Simulation summary

r2SCAN + spin-orbit coupling run on Sr2CrO5 (C2/m), holes (remark: The undoped crystal's own electrons and holes change the coefficient by 10 μV/K or more up to 10¹⁹ per cm³ at 900 K, and the second set's often at heavier doping and lower temperature too. Those values hang on the gap, and on giving electrons and holes the same relaxation time. r2SCAN usually makes a gap too narrow. HSE06 gives these bands a gap of 2.13 eV) finished: highest power factor over relaxation time (300 K) = 13 ×10¹⁰ W/(m K² s), highest power factor over relaxation time (600 K) = 20 ×10¹⁰ W/(m K² s), highest power factor over relaxation time (900 K) = 23 ×10¹⁰ W/(m K² s)
HSE06 + spin-orbit coupling run on monoclinic La2HfO5 (C2/c), electrons in the conduction band finished: highest power factor over relaxation time (300 K) = 4.0 ×10¹⁰ W/(m K² s), highest power factor over relaxation time (600 K) = 10 ×10¹⁰ W/(m K² s), highest power factor over relaxation time (900 K) = 17 ×10¹⁰ W/(m K² s)